First-principles data

Q: What does DD-PBE0 on HSE06 geometries give for a zinc antisite on the indium site in indium gallium zinc oxide (InGaZnO4) (space group P2/m) (Ga and Zn ordered in rows, charge 0, spin 1/2, on the In site with 6 O at a mean 2.19 Å, about C2h symmetry, nucleus: Ga with 5 O at 1.87 to 2.17 Å, 3.89 Å from the atom with the most spin, mean of 2 alike) (remark: the isotropic part lacks core polarization)?
A: The isotropic ⁶⁹Ga hyperfine coupling a is -4.47 MHz and the axial ⁶⁹Ga hyperfine coupling b (A∥ = a + 2b) is -0.11 MHz.

Task: estimate the DD-PBE0 on HSE06 geometries result for a substitutional antimony impurity at the nitrogen site in wurtzite GaN (charge +2, spin 1, about C1 symmetry, nucleus: Ga with 3 N at 1.91 to 1.92 Å and 1 Sb at 2.44 Å, 2.44 Å from the atom with the most spin) (remark: the ground state is unsure; the isotropic part lacks core polarization).
Answer: isotropic ⁶⁹Ga hyperfine coupling a -36.8 MHz and axial ⁶⁹Ga hyperfine coupling b (A∥ = a + 2b) 2.23 MHz

Q: What does r2SCAN on HSE06 geometries give for a substitutional carbon impurity at the oxygen site in beta-Ga2O3 (charge +1, spin 1/2, on the O site with 3 Ga at a mean 1.87 Å, about Cs symmetry, nucleus: Ga with 3 O at 1.83 to 1.91 Å and 1 C at 1.97 Å, 1.97 Å from the atom with the most spin, mean of 2 alike) (remark: this charge is never the stable one; the isotropic part lacks core polarization; in a test radical the isotropic part was over 25% off the all-electron value)?
A: The isotropic ⁶⁹Ga hyperfine coupling a is -27.1 MHz and the axial ⁶⁹Ga hyperfine coupling b (A∥ = a + 2b) is 10.0 MHz.